Simulation summary

r2SCAN+rVV10 gives hexagonal Zn$_{2}$CuCs$_{3}$As$_{3}$ (space group P-62m) (no spin) a shear modulus of elasticity of 20 GPa and a Young's modulus of 50.8 GPa.
PBE gives Sc3TaCo4 (space group Im-3m) a heat of formation of -0.32 eV per atom.